With hybrid DFT (HSE06), we obtain for BeHgZn2S4 (space group R3m) a ρ of 4.895 g/cm3, a nearest-neighbor distance averaged over all atoms of 2.279 Å, a unit-cell parameter a of 3.804 Å, a lattice parameter c of 38.05 Å and an avg. NN distance at the Be site (4 neighbors) of 2.229 Å.

Calculations on MgCuTe2 (space group Amm2) with DFT-PBEsol yield a ρ of 6.045 g/cm3, a nearest-neighbor distance averaged over all atoms of 2.737 Å, a unit-cell parameter a of 5.087 Å, a b lattice parameter of 5.452 Å, a lattice parameter c of 6.795 Å and an avg. NN distance at the Cu site (7 neighbors) of 2.846 Å.

With r2SCAN+rVV10, we obtain for GaSc3Se3Te3 (space group Pm) a ρ of 4.927 g/cm3, a nearest-neighbor distance averaged over all atoms of 2.587 Å, a unit-cell parameter a of 6.761 Å, a b lattice parameter of 4.038 Å, a lattice parameter c of 10.46 Å and a cell angle beta (conventional cell) of 103.5 deg.

Calculations on Rh3CuTi4 (space group P4/mmm) with DFT (r2SCAN) yield a ρ of 8.009 g/cm3, a nearest-neighbor distance averaged over all atoms of 2.657 Å, a unit-cell parameter a of 3.080 Å, a lattice parameter c of 12.32 Å and an avg. NN distance at the Ti site (8 neighbors) of 2.667 Å.

Calculations on MgS2 (space group Pnnm) with DFT (r2SCAN) yield a ρ of 2.533 g/cm3, a nearest-neighbor distance averaged over all atoms of 2.246 Å, a unit-cell parameter a of 4.924 Å, a b lattice parameter of 6.099 Å, a lattice parameter c of 3.860 Å and an avg. NN distance at the S site (4 neighbors) of 2.463 Å.

Calculations on Ti2VW (space group Fm-3m) with DFT (r2SCAN) yield a ρ of 8.621 g/cm3, a nearest-neighbor distance averaged over all atoms of 2.745 Å, a unit-cell parameter a of 6.338 Å and an avg. NN distance at the Ti site (8 neighbors) of 2.745 Å.

With DFT (r2SCAN), we obtain for In4GaN5 (space group I-4) a ρ of 6.787 g/cm3, a nearest-neighbor distance averaged over all atoms of 2.057 Å, a unit-cell parameter a of 7.733 Å, a lattice parameter c of 4.902 Å and an avg. NN distance at the N site (4 neighbors) of 2.122 Å.

Calculations on Sn2Sc2Te5 (space group P-3m1) with r2SCAN+rVV10 yield a ρ of 5.735 g/cm3, a nearest-neighbor distance averaged over all atoms of 2.996 Å, a unit-cell parameter a of 4.281 Å, a lattice parameter c of 17.61 Å and an avg. NN distance at the Sc site (6 neighbors) of 2.974 Å.

With DFT-PBEsol, we obtain for CsYIn2Br3Cl3 (space group P1) a ρ of 3.669 g/cm3, a nearest-neighbor distance averaged over all atoms of 2.825 Å, a unit-cell parameter a of 7.189 Å, a b lattice parameter of 7.890 Å, a lattice parameter c of 8.051 Å and an avg. NN distance (Cl) of 2.622 Å.

With DFT (r2SCAN), we obtain for NbPtCu2 (space group P4/mmm) a ρ of 11.95 g/cm3, a nearest-neighbor distance averaged over all atoms of 2.658 Å, a unit-cell parameter a of 3.760 Å, a lattice parameter c of 4.079 Å and an avg. NN distance at the Nb site (12 neighbors) of 2.735 Å.

Calculations on Ga7NP3Sb3 (space group R3m) with DFT (r2SCAN) yield a ρ of 5.066 g/cm3, a nearest-neighbor distance averaged over all atoms of 2.342 Å, a unit-cell parameter a of 3.976 Å, a lattice parameter c of 68.99 Å and an avg. NN distance at the Sb site (4 neighbors) of 2.581 Å.

Calculations on Ti3Ru3C2N4 (space group P3m1) with DFT (r2SCAN) yield a ρ of 7.249 g/cm3, a nearest-neighbor distance averaged over all atoms of 2.046 Å, a unit-cell parameter a of 3.086 Å, a lattice parameter c of 14.63 Å and an avg. NN distance at the Ru site (6 neighbors) of 2.198 Å.